DFT results

With HSE06 on r²SCAN geometries, we obtain for a Ga atom (bonded to 4 O; 3.30 Å from the defect) at an O vacancy holding one H (charge +1; as H on metal; the missing O was bonded to 2 Ga and 1 Zn; nearest metals Zn at 2.0 Å, Ga at 2.5 Å, Ga at 3.3 Å, In at 3.6 Å and In at 3.7 Å) in amorphous InGaZnO4 with a low mass density of 4.75 g cm⁻³ (remark: such values missed their lab check; a learned potential made the glass; includes a lasting rearrangement of the glass) a ⁷¹Ga QCC (C_Q) of 18.8 MHz.
Calculations on a Ga atom (bonded to 4 O; 3.62 Å from the defect) at an O vacancy (charge 0; the missing O was bonded to 1 In and 2 Ga; nearest metals In at 1.7 Å, Ga at 1.8 Å, Ga at 2.5 Å, Ga at 3.3 Å and In at 3.4 Å) in a-InGaO (In:Ga = 2:1) with DFT (r2SCAN) (remark: such values missed their lab check; a learned potential made the glass; includes a lasting rearrangement of the glass) yield a ⁷¹Ga QCC (C_Q) of 18.4 MHz and a quadrupole asymmetry parameter η of 0.32.
Calculations on a Ga atom (bonded to 5 O; 2.69 Å from the defect) at an O vacancy holding one H (charge -1; as H on metal; the missing O was bonded to 3 In and 1 Ga; nearest metals Ga at 1.3 Å, In at 1.7 Å, In at 2.6 Å, In at 2.6 Å and In at 3.7 Å) in a-InGaO (In:Ga = 3:1) with HSE06 on r²SCAN geometries (remark: such values missed their lab check; a learned potential made the glass; metals trap two of the electrons, and in HSE06 such forms are almost never as stable as charge +1; the sign means little, as η is near 1) yield a ⁷¹Ga QCC (C_Q) of 16.2 MHz.
With HSE06 on r²SCAN geometries, we obtain for a Ga atom (bonded to 4 O at 1.80 to 1.88 Å) in amorphous phase of In-Ga-Zn-O with 2:1:2 cation stoichiometry (defect-free, melt-quenched sample 4) (remark: such values missed their lab check; a learned potential made the glass) a ⁷¹Ga QCC (C_Q) of -15.8 MHz.
With HSE06 on r²SCAN geometries, we obtain for a Ga atom (bonded to 4 O; 3.76 Å from the defect) at interstitial H (charge -1; as H on metal; nearest metals Zn at 1.5 Å, Ga at 2.1 Å, In at 2.6 Å, In at 3.2 Å and Ga at 3.5 Å) in amorphous phase of In-Ga-Zn-O with 2:1:1 cation stoichiometry (remark: such values missed their lab check; a learned potential made the glass; usually not the lowest form at this charge) a ⁷¹Ga QCC (C_Q) of 19.7 MHz.
With HSE06 on r²SCAN geometries, we obtain for a Ga atom (bonded to 5 O at 1.88 to 2.09 Å) in amorphous In-Ga-Zn oxide (In:Ga:Zn = 2:2:1) (defect-free, quenched sample 2) (remark: such values missed their lab check; a learned potential made the glass) a ⁷¹Ga QCC (C_Q) of -12.0 MHz.
With HSE06 on r²SCAN geometries, we obtain for a Ga atom (with a share of the trapped electrons; neighbours O at 1.86, 1.88 and 1.91 Å; nearest metal Ga at 2.43 Å; 3.22 Å from the defect) at an O vacancy holding one H (charge -1; as H on metal; the missing O was bonded to 3 Ga; nearest metals Ga at 1.9 Å, Ga at 2.0 Å, Ga at 2.6 Å, Ga at 3.2 Å and Ga at 3.4 Å) in a-InGaO (In:Ga = 1:5) (remark: such values missed their lab check; a learned potential made the glass; metals trap two of the electrons, and in HSE06 such forms are almost never as stable as charge +1; the sign means little, as η is near 1) a ⁷¹Ga QCC (C_Q) of -26.4 MHz and a quadrupole asymmetry parameter η of 0.97.
Calculations on a Ga atom (bonded to 5 O at 1.78 to 2.06 Å) in amorphous Ga2O3 (defect-free, quenched sample 2) with LAK on r²SCAN geometries (remark: such values missed their lab check; a learned potential made the glass) yield a ⁷¹Ga QCC (C_Q) of -12.2 MHz.
Calculations on a Ga atom (bonded to 5 O; to 4 O without the defect; 3.98 Å from the defect) at interstitial H (charge -1; as H on metal; nearest metals Ga at 1.6 Å, Ga at 2.5 Å, In at 2.7 Å, Ga at 2.9 Å and Ga at 3.4 Å) in amorphous phase of In-Ga-Zn-O with 1:4:1 cation stoichiometry with LAK on r²SCAN geometries (remark: such values missed their lab check; a learned potential made the glass; usually not the lowest form at this charge) yield a ⁷¹Ga QCC (C_Q) of -20.0 MHz.
With LAK on r²SCAN geometries, we obtain for a Ga atom (bonded to 5 O; to 4 O without the defect; 2.55 Å from the defect) at an O vacancy holding two H (charge +2; as one H on metal and a hydroxyl; the missing O was bonded to 1 In, 2 Ga and 1 Zn; nearest metals Ga at 1.7 Å, Ga at 2.2 Å, In at 2.4 Å, Zn at 2.5 Å and Zn at 3.6 Å) in amorphous phase of In-Ga-Zn-O with 1:2:1 cation stoichiometry (remark: such values missed their lab check; a learned potential made the glass) a ⁷¹Ga QCC (C_Q) of -13.7 MHz.
With DFT (r2SCAN), we obtain for a Ga atom (with a share of the trapped electrons; neighbours O at 1.87, 1.89 and 1.95 Å; nearest metal Zn at 2.57 Å; 1.38 Å from the defect) at an O vacancy (charge 0; the missing O was bonded to 1 In, 1 Ga and 2 Zn; nearest metals Ga at 1.4 Å, Zn at 1.4 Å, In at 2.5 Å, Zn at 2.7 Å and Zn at 3.4 Å) in amorphous phase of In-Ga-Zn-O with 1:3:2 cation stoichiometry (remark: such values missed their lab check; a learned potential made the glass) a ⁷¹Ga QCC (C_Q) of -24.2 MHz and a quadrupole asymmetry parameter η of 0.45.
With HSE06 on r²SCAN geometries, we obtain for a Ga atom (neighbours O at 1.87, 1.87, 1.94 and 1.95 Å; H at 1.68 Å; nearest metal Ga at 2.83 Å; 1.68 Å from the defect) at an O vacancy holding two H (charge 0; as two H on metals; the missing O was bonded to 2 Ga and 2 Zn; nearest metals Zn at 1.8 Å, Ga at 2.0 Å, Ga at 2.1 Å, Zn at 2.3 Å and Ga at 3.3 Å) in a-GaZnO (Ga:Zn = 5:1) (remark: such values missed their lab check; a learned potential made the glass) a ⁷¹Ga QCC (C_Q) of 14.7 MHz and a quadrupole asymmetry parameter η of 0.47.
With HSE06 on r²SCAN geometries, we obtain for a Ga atom (bonded to 4 O; 3.59 Å from the defect) at an O vacancy holding one H (charge -1; as H on metal; the missing O was bonded to 2 In and 2 Zn; nearest metals Zn at 2.0 Å, In at 2.3 Å, In at 2.4 Å, Ga at 2.5 Å and Zn at 2.6 Å) in amorphous In-Ga-Zn oxide (In:Ga:Zn = 3:1:1) (remark: such values missed their lab check; a learned potential made the glass; it may ionize in a larger cell; metals trap two of the electrons, and in HSE06 such forms are almost never as stable as charge +1) a ⁷¹Ga QCC (C_Q) of -13.6 MHz.